compound & space group & case & method & remark & result \\
\hline
Mg₃S₂Se & R3m & - & HSE & doubtful: it includes the strain energy of another functional's geometry & formation enthalpy -1.51 eV per atom \\
PtIn2GeO6 & R3 & +2.4% uniaxial strain along [0001] & HSE & - & E_strained − E_unstrained 2.735 meV per atom; axial stress under uniaxial loading (tensile positive) 3.263 GPa \\